{"compound": "InGaZnO4 (amorphous, quench rate = 270 K/ps)", "system": "O atom (neighbours Zn at 1.93 Å (which has 4 O), Zn at 1.97 Å (5 O), Zn at 2.03 Å (4 O), Zn at 2.03 Å (5 O)), no defects, quench no. 3, restructured to lower energy, spectral broadening 1 eV, energy calibration based on the experimental peak position of ZnO", "method": "r2SCAN with half a core hole", "remark": "not checked against measurements; a learned potential made the glass", "absorption cross-section at the only O K-edge peak [Mb]": 1.87}